We ran r²SCAN on HSE06 geometries on the Y–Si complex (Y_{Ge}–Si_{Ge}) in α-quartz GeO2 (charge 0, spin 1/2, about C1 symmetry, nucleus: Ge with 4 O at 1.70 to 1.77 Å, 4.04 Å from the atom with the most spin) (remark: a lower, rearranged state exists) and found that its quadrupole coupling eQVzz/h of ⁷³Ge is 30.0 MHz and its net spin on the atom (in its Voronoi cell) is -0.001 electrons.